DFT-r2SCAN predicts that interstitial H near the interface of monoclinic ZrO2(001) on amorphous SiO2 (0.1 Å into the amorphous SiO2 from interface 1, bonded to 1 O at charge +1, bonded to 1 Si + 1 Zr at charge -1) (remark: one site in one model; shallow levels aren't counted) has a stable charge state with the Fermi level at the VBM of monoclinic ZrO₂ of 1 e and a stable charge state at EF = E_CBM of monoclinic ZrO₂ of -1 e.